Calculated properties

crystal, symmetry, functional, result
W2MnFe3, R-3m, r2SCAN, mean net atomic charge of W from Bader analysis 0.19 e; mean net atomic charge of Mn from Bader analysis 0.15 e; mean net atomic charge of Fe from Bader analysis -0.18 e
Rb3NaPb2F9, P-3m1, r2SCAN, mean net atomic charge of Rb from Bader analysis 0.91 e; mean net atomic charge of Na from Bader analysis 0.90 e; mean net atomic charge of Pb from Bader analysis 1.75 e; mean net atomic charge of F from Bader analysis -0.79 e
Ni6Rh5Pt, Immm, r2SCAN, mean net atomic charge of Ni from Bader analysis 0.24 e; mean net atomic charge of Rh from Bader analysis -0.17 e; mean net atomic charge of Pt from Bader analysis -0.57 e
Pd5Cu2Au, Immm, r2SCAN, mean net atomic charge of Pd from Bader analysis -0.08 e; mean net atomic charge of Cu from Bader analysis 0.30 e; mean net atomic charge of Au from Bader analysis -0.17 e
LaCoP, I41md, r2SCAN, mean net atomic charge of La from Bader analysis 1.51 e; mean net atomic charge of Co from Bader analysis -0.20 e; mean net atomic charge of P from Bader analysis -1.32 e
TiWB3, Cmcm, r2SCAN, mean net atomic charge of Ti from Bader analysis 1.53 e; mean net atomic charge of W from Bader analysis 0.77 e; mean net atomic charge of B from Bader analysis -0.77 e
BaAlBrCl4, C2/m, r2SCAN+rVV10, mean net atomic charge of Ba from Bader analysis 1.61 e; mean net atomic charge of Al from Bader analysis 2.46 e; mean net atomic charge of Br from Bader analysis -0.75 e; mean net atomic charge of Cl from Bader analysis -0.83 e
TiReSi, P-62m, r2SCAN, mean net atomic charge of Ti from Bader analysis 1.45 e; mean net atomic charge of Re from Bader analysis -1.02 e; mean net atomic charge of Si from Bader analysis -0.43 e
RbCoVF6, C2/c, r2SCAN+U, mean net atomic charge of Rb from Bader analysis 0.94 e; mean net atomic charge of Co from Bader analysis 1.56 e; mean net atomic charge of V from Bader analysis 2.12 e; mean net atomic charge of F from Bader analysis -0.77 e
CaPd3Cu8, P3m1, r2SCAN, mean net atomic charge of Ca from Bader analysis 1.33 e; mean net atomic charge of Pd from Bader analysis -0.33 e; mean net atomic charge of Cu from Bader analysis -0.04 e
HgPaCl4, Imma, r2SCAN+rVV10, mean net atomic charge of Hg from Bader analysis 0.03 e; mean net atomic charge of Pa from Bader analysis 2.49 e; mean net atomic charge of Cl from Bader analysis -0.63 e
Ta2Cr3Cu, P63/mmc, r2SCAN, mean net atomic charge of Ta from Bader analysis 0.70 e; mean net atomic charge of Cr from Bader analysis -0.17 e; mean net atomic charge of Cu from Bader analysis -0.88 e